First-principles data

| crystal | system | theory | remark | thermodynamic threshold (T = 0 K) [eV] |
|---|---|---|---|---|
| gas-phase dissociative electron attachment e⁻ + Me2CO → CH3C(O)CH2⁻ + H | parent molecule: acetone | CCSD(T)//ωB97X-D3(BJ) | not checked against measurements | 2.38 |
| the gas-phase dissociative ionization e⁻ + RuF2Cl → RuFCl + F⁺ + 2 e⁻ | - | CCSD(T)//ωB97X-D3(BJ) | not checked against measurements | 20.65 |
| O⁻ formation from gaseous MnO3 by electron-induced ion-pair dissociation, leaving MnO2⁺ | - | PBE0-D3(BJ)//ωB97X-D3(BJ) | not checked against measurements; the double hybrid and the other functionals disagree; a ground state's spin is unsure | 12.44 |
| gas-phase dissociative electron attachment e⁻ + SnCl(OEt) → SnCl + OEt⁻ | - | PBE0-D3(BJ)//ωB97X-D3(BJ) | not checked against measurements | 1.80 |
| gas-phase dissociative electron attachment e⁻ + AlH(OSiMe3) → AlH⁻ + OSiMe3 | - | ωB97M-V//ωB97X-D3(BJ) | not checked against measurements | 4.05 |
| gas-phase dissociative electron attachment e⁻ + SnH3(OiPr) → SnH2(OiPr) + H⁻ | - | CCSD(T)//ωB97X-D3(BJ) | not checked against measurements | 2.43 |
| gas-phase dissociative electron attachment e⁻ + GeF(dmamp) → GeF⁻ + dmamp | dmamp: 1-dimethylamino-2-methyl-2-propoxo | ωB97M-V//ωB97X-D3(BJ) | not checked against measurements | 3.82 |
| the gas-phase dissociative ionization e⁻ + MoBr3 → MoBr2⁺ + Br + 2 e⁻ | - | ωB97M-V//ωB97X-D3(BJ) | not checked against measurements | 11.73 |
| the gas-phase ion-pair formation e⁻ + Sr(C5Me5)2 → Sr(C5Me5)⁺ + C5Me5⁻ + e⁻ | - | PBE0-D3(BJ)//ωB97X-D3(BJ) | not checked against measurements | 6.68 |
| the gas-phase dissociative electron attachment e⁻ + WSCl4 → WSCl3 + Cl⁻ | - | B2GP-PLYP-D3(BJ)//ωB97X-D3(BJ) | not checked against measurements | -0.41 |
| dissociative attachment process e + HfFCl2 → Cl + HfFCl⁻ in the gas phase | - | ωB97M-V//ωB97X-D3(BJ) | not checked against measurements | 3.98 |
| gas-phase dissociative ionization e⁻ + WCp(CO)2(NO) → WCp(CO)2 + NO⁺ + 2 e⁻ | - | ωB97M-V//ωB97X-D3(BJ) | not checked against measurements; far from the other functionals; a ground state's spin is unsure | 13.09 |
| gas-phase dissociative electron attachment e⁻ + InBr3(SMe2) → InBr2(SMe2) + Br⁻ | - | ωB97M-V//ωB97X-D3(BJ) | not checked against measurements | 0.14 |
| F⁻ formation from gaseous TaF3(OH) by electron-induced ion-pair dissociation, leaving TaF2(OH)⁺ | - | PBE0-D3(BJ)//ωB97X-D3(BJ) | not checked against measurements | 9.92 |
| gas-phase dissociative ionization e⁻ + AlH3(NEtMe2) → AlH2(NEtMe2) + H⁺ + 2 e⁻ | - | PBE0-D3(BJ)//ωB97X-D3(BJ) | not checked against measurements | 17.17 |
| gas-phase ion-pair formation e⁻ + tBuNHNH2 → (CH3)2CNHNH2⁺ + CH3⁻ + e⁻ | parent molecule: tert-butylhydrazine | r2SCAN-D4//ωB97X-D3(BJ) | not checked against measurements | 8.35 |
| the gas-phase ion-pair formation e⁻ + Ir(C2H4)(CO) → Ir(C2H4)⁻ + CO⁺ + e⁻ | - | PBE0-D3(BJ)//ωB97X-D3(BJ) | not checked against measurements; a ground state's spin is unsure | 15.86 |
| the gas-phase ion-pair formation e⁻ + ZrOI2 → ZrI2⁺ + O⁻ + e⁻ | - | CCSD(T)//ωB97X-D3(BJ) | not checked against measurements | 13.36 |
| the gas-phase dissociative ionization e⁻ + HMe-amd → CH3NHCNCH3⁺ + CH3 + 2 e⁻ | parent molecule: N,N'-dimethylacetamidine | PBE0-D3(BJ)//ωB97X-D3(BJ) | - | 9.45 |
| the gas-phase ion-pair formation e⁻ + CF3OCF=CF2 → CF2OCFCF2⁺ + F⁻ + e⁻ | parent molecule: perfluoro(methyl vinyl ether) | r2SCAN-D4//ωB97X-D3(BJ) | not checked against measurements | 9.96 |
| gas-phase electron-impact dissociative ionization e + AlF(NH2)2 → Al(NH2)2⁺ + F + 2e | - | ωB97M-V//ωB97X-D3(BJ) | not checked against measurements | 13.42 |
| dissociative electron attachment to gas-phase C2H5Cl yielding Cl⁻ and C2H5 | parent molecule: chloroethane | PBE0-D3(BJ)//ωB97X-D3(BJ) | not checked against measurements | 0.02 |
| gas-phase dissociative ionization e⁻ + BCl2(OPh) → BCl2⁺ + OPh + 2 e⁻ | - | PBE0-D3(BJ)//ωB97X-D3(BJ) | not checked against measurements | 12.18 |
| gas-phase dissociative electron attachment e⁻ + Ni(CO)3(OH2) → Ni(CO)2(OH2)⁻ (as loosely held pieces) + CO | - | ωB97M-V//ωB97X-D3(BJ) | not checked against measurements; the double hybrid and the other functionals disagree | 0.57 |
| the gas-phase dissociative ionization e⁻ + CH3Br → CH3 + Br⁺ + 2 e⁻ | - | PBE0-D3(BJ)//ωB97X-D3(BJ) | - | 14.69 |
| dissociative ionization of gaseous Mg(CF3)2 to Mg(CF3)⁺ + CF3 + 2e⁻ by electron impact | - | r2SCAN-D4//ωB97X-D3(BJ) | not checked against measurements | 10.01 |
| the gas-phase ion-pair formation e⁻ + RhOI → RhI⁺ + O⁻ + e⁻ | - | CCSD(T)//ωB97X-D3(BJ) | not checked against measurements; some of this molecule's thresholds have a large triples correction; includes a large, rough spin-orbit shift; a ground state's spin is unsure | 10.72 |
| gas-phase dissociative electron attachment e⁻ + RuCp(CO)2 → Ru(CO)2 + Cp⁻ | - | r2SCAN-D4//ωB97X-D3(BJ) | not checked against measurements | 2.35 |
| gas-phase dissociative ionization e⁻ + AuMe(PF3) → Au(PF3) + CH3⁺ + 2 e⁻ | - | r2SCAN-D4//ωB97X-D3(BJ) | not checked against measurements | 13.31 |
| gas-phase DEA channel AsH2(NH2) + e⁻ → AsH2 + NH2⁻ | - | ωB97M-V//ωB97X-D3(BJ) | not checked against measurements | 2.02 |
| the gas-phase ion-pair formation e⁻ + RuO(OH)2 → Ru(OH)2⁺ + O⁻ + e⁻ | - | r2SCAN-D4//ωB97X-D3(BJ) | not checked against measurements; a ground state's spin is unsure | 12.09 |
| gas-phase dissociative electron attachment e⁻ + Se(OH)(OiPr) → Se(OH) + OiPr⁻ | - | r2SCAN-D4//ωB97X-D3(BJ) | not checked against measurements | 0.69 |